First-principles data

formula	symmetry	system	theory	remark	result
CH2CN* → CHCN* + H* on the Si-terminated NiSi2(111) surface	-	-	optB88-vdW//rev-vdW-DF2	not checked against measurements	ΔE_r (each adsorbed species calculated separately) 0.28 eV
gaseous SiH3(OEt)	-	name: ethoxysilane	B2GP-PLYP-D3(BJ)//ωB97X-D3(BJ)	not checked against measurements	vertical ionisation energy (VIE) 10.62 eV; adiabatic IP 9.95 eV
the reaction CH3CH(CH3)CH3* → CH3CH(CH2)CH3* + H* on Al-terminated RuAl(100)	-	-	harmonic transition-state theory on RPBE//rev-vdW-DF2	the reactant is unbound in this method, so this means little	decadic logarithm of the forward rate coefficient in s⁻¹ at 200 °C -5.2; decadic logarithm of the forward rate coefficient in s⁻¹ at 300 °C -2.3; decadic logarithm of the forward rate coefficient in s⁻¹ at 400 °C -0.2
a-InGaZnO (In:Ga:Zn = 1:2:1)	-	O atom (neighbours Ga at 1.89 Å (which has 4 O), In at 2.22 Å (5 O), In at 2.23 Å (5 O), In at 2.44 Å (6 O); 1.75 Å from the defect) at an O vacancy (charge +2; the missing O was bonded to 2 In and 1 Ga; nearest metals Ga at 2.0 Å, In at 2.0 Å, In at 2.9 Å, In at 3.4 Å and Ga at 3.5 Å)	LAK on r2SCAN geometries	such values missed their lab check; a learned potential made the glass; includes a lasting rearrangement of the glass	nuclear quadrupole coupling constant C_Q of ¹⁷O 2.90 MHz; EFG asymmetry parameter η 0.62
a-InGaZnO (In:Ga:Zn = 4:2:3)	-	Ga atom (bonded to 4 O; 2.77 Å from the defect) at interstitial H (charge -1; as H on metal; nearest metals In at 1.8 Å, Zn at 1.8 Å, Ga at 2.8 Å, In at 2.9 Å and Zn at 3.0 Å)	HSE06 on r2SCAN geometries	such values missed their lab check; a learned potential made the glass; usually not the lowest form at this charge	⁷¹Ga NMR quadrupolar coupling parameter C_Q -24.5 MHz
the gas-phase ion-pair formation e⁻ + HfMe4 → HfMe3⁺ + CH3⁻ + e⁻	-	-	PBE0-D3(BJ)//ωB97X-D3(BJ)	not checked against measurements	reaction threshold energy from thermochemistry at 0 K 9.67 eV
clean p(2×2)-reconstructed Si(100) surface with asymmetric (buckled) dimers after uptake of 10.2 H atoms/nm²	-	removal of one surface atom as SiH2(g), 1.18 nm² surface cell	HSE06//r2SCAN+rVV10	not checked against measurements; a rebuilt layer, which a real surface needn't reach; an upper bound	energy cost of removal at the easiest site found, with any ligands abstracted from the surface 4.60 eV
gas-phase protolysis Ir(acac)(CO)2 + HI → IrI(CO)2 + Hacac	-	Hacac: acetylacetone (enol), acac: acetylacetonate	transition-state theory with Eckart tunneling on ωB97M-V//ωB97X-D3(BJ)	this method missed its lab check on rates	log10 k_HPL at 100 °C (k in cm³/molecule/s) -21.3; log10 k_HPL at 200 °C (k in cm³/molecule/s) -19.7; log10 k_HPL at 300 °C (k in cm³/molecule/s) -18.6; log10 k_HPL at 400 °C (k in cm³/molecule/s) -17.8
a single Cu adatom on Pd(110)	-	-	RPBE	the same calculation in r2SCAN+rVV10 missed its lab check on barriers; the slab's magnetism may be an artefact	lowest hopping diffusion barrier 0.337 eV; activation energy for adatom hopping in the second easiest direction 1.064 eV; exchange diffusion barrier with a surface atom 0.469 eV
bixbyite indium oxide	No. 206	fluorine interstitial (F(i)), charge 0, spin 1/2, about C1 symmetry, nucleus: F with 2 In at 2.12 to 2.17 Å and 1 O at 2.26 Å, part of the defect, 2.26 Å from the atom with the most spin	DD-PBE0 on HSE06 geometries	-	¹⁹F isotropic hyperfine interaction A_iso 148 MHz; ¹⁹F dipolar hyperfine coupling T (A∥ = A_iso + 2T) 155 MHz; Voronoi spin population of the atom 0.074 electrons
CHOH adsorbed on Mo(110) precovered with 6.2 O per nm²	-	1.12 nm² cell	rev-vdW-DF2	this method missed its lab check on clean surfaces	energy of formation from CH4(g), H2O(g) and H2(g) 1.20 eV
4H-SiC (P63mc) with Te on 2.08% of the C sites (1.0×10²¹ cm⁻³)	-	periodic array of neutral dopants, site beside 4 Si (hexagonal), at the undoped r2SCAN lattice, site symmetry m, no spin-orbit coupling	r2SCAN	not checked against measurements; another form is close in energy, and other methods may prefer it; one dopant per cell can't show mixed charge states	host-band free-carrier density normalised to the dopant density 0.00
Li_ad on free-standing ML InSe	-	-	r2SCAN+rVV10 with spin–orbit coupling	depends on the cell's size; such values missed their lab check	(-1/0) defect level above the top of the valence band 2.29 eV; (-1/0) defect level below the bottom of the conduction band -0.25 eV; ε(0/-1) vs. vacuum -3.95 eV
hcp Hf	P63/mmc	-	PBEsol + Boltzmann transport with electron-phonon scattering	the same calculation in r2SCAN missed its lab check on Hall coefficients for a constant mean free path	ordinary Hall coefficient R_0 at 295 K in a weak field parallel to a (negative for electron-like carriers) -1.86 ×10⁻¹⁰ m³/C; initial slope dρ_H/dB of the ordinary Hall resistivity at 295 K for B ∥ c (negative if electron-like) 1.56 ×10⁻¹⁰ m³/C; ordinary R_H at 295 K (low-field limit, directional average, negative if electron-like) -0.719 ×10⁻¹⁰ m³/C; phonon-limited Hall mobility at 295 K from direction-averaged transport coefficients 2.5 cm²/Vs
SiH3SiH2SiH2* → SiH2SiH2* + SiH3* step on Si-terminated RhSi(011), MnP prototype, with b < a < c	-	-	harmonic transition-state theory on rev-vdW-DF2	this method missed its lab check on barriers	decadic logarithm of the forward rate coefficient in s⁻¹ at 200 °C 6.8; decadic logarithm of the forward rate coefficient in s⁻¹ at 300 °C 7.9; decadic logarithm of the forward rate coefficient in s⁻¹ at 400 °C 8.7; log10 of the site-normalized backward rate constant in s⁻¹ at unit coverages, 300 °C -0.1
ZnF2(110)	-	reaction Zn(NH3)* + NH3(g) → Zn(NH3)2* at a top Zn atom (originally bonded to 5 F), 1.65 nm² surface cell	HSE06-D3(BJ)//r2SCAN+rVV10	not checked against measurements; a state may be metastable	ΔE of ligand uptake -0.29 eV
beta-silicon nitride	-	selenium replacing nitrogen (SeN), 3-fold Si-coordinated N site, mean distance 1.74 Å, total magnetic moment 0 μB for q = +1 and 1 μB for q = 0, metastable configuration for q = 0	r2SCAN	one charge is never the lowest (negative U); such values missed their lab check	relaxation energy in charge state +1, from the equilibrium geometry of charge state 0 1.73 eV; Huang–Rhys factor in charge state +1, starting from the geometry of charge state 0 30; ħΩ (charge +1, +1/0 configuration coordinate) 54 meV; ħΩ (charge 0, +1/0 configuration coordinate) 53 meV; free-to-bound emission linewidth at 0 K (hole capture in charge state 0) 0.79 eV
Fd-3m Ge with [C_Ge] = 1.4×10²¹ cm⁻³ (3.12% of lattice sites)	-	neutral dopants arranged periodically, cell fixed to the undoped r2SCAN cell	r2SCAN	not checked against measurements	computed E_g(strained) − E_g(unstrained) for the dopant-induced lattice strain alone 0.118 eV
a-InGaZnO (In:Ga:Zn = 1:3:2)	-	Zn atom (neighbours O at 1.97, 1.97, 2.01 and 2.04 Å; nearest metal Zn at 3.02 Å; 2.65 Å from the defect) at an O vacancy (charge +2; the missing O was bonded to 1 In, 1 Ga and 1 Zn; nearest metals In at 2.2 Å, Ga at 2.5 Å, Zn at 2.7 Å, Zn at 3.0 Å and Ga at 3.8 Å)	r2SCAN ΔSCF	not checked against measurements; a learned potential made the glass; includes a lasting rearrangement of the glass; without the cell's charged background, about 0.2 eV higher per unit of positive charge	Zn 2p core-level shift (CLS) from the mean Zn binding energy in the pristine film -0.57 eV
aqueous half-reaction [Cu(C3H4N2)2(H2O)4]²⁺ + e⁻ ⇌ [Cu(C3H4N2)2]⁺ + 4 H2O	-	ligand, in any protonation state: pyrazole	r2SCAN-D4/SMD//B3LYP-D4 with no outer waters and a literature proton hydration energy	the same calculation in ωB97M-V/SMD missed its lab check; the method's mean absolute error on like measurements is 0.26 V	standard reduction potential on the SHE scale 0.60 V
α-quartz silica	-	boron replacing silicon adjacent to the oxygen vacancy (BSi–VO), charge 0, C1 symmetry, local vibrational mode: the 4th highest of 4, in a phonon gap	r2SCAN	its lab check passed, but had no case like this; may lie within the host's longitudinal optical band	harmonic vibrational wavenumber 897 cm-1; ω_harm (defect B: ¹¹B → ¹⁰B) 904 cm-1
CNCO(a) → CN(a) + CO(a) on the ruthenium (10-15) surface	-	-	RPBE//rev-vdW-DF2	not checked against measurements	ΔE_r (each adsorbed species calculated separately) -1.26 eV
gas-phase reaction Cu(tfac) → Cu + tfac	-	tfac: trifluoroacetylacetonato	a collision-limit estimate on PBE0-D3(BJ)	not checked against measurements	maximum possible log10 k∞ at 200 °C, k∞ in s⁻¹ -19.1; maximum possible log10 k∞ at 300 °C, k∞ in s⁻¹ -12.8; maximum possible log10 k∞ at 400 °C, k∞ in s⁻¹ -8.3
bare α-Al2O3(0001)	-	surface Al atom (bonded to 3 O, and to Cl of the adsorbate; 0.2 Å above the adsorbate-free surface's top heavy atom) beside intact adsorbed SiCl4, coverage 0.73 per nm²	PBEsol ΔSCF on r2SCAN+rVV10 geometries	its lab check passed, but had no case like this; at best metastable, as a reacted form is lower	aluminum 2p3/2 core-electron binding energy shift (ΔCEBE) from the same level in the substrate 0.19 eV